Calculations on LuAuSSe (space group R-3m) (on the lattice of LuAgSSe) with r2SCANh yield a theoretical band gap of 1.67 eV.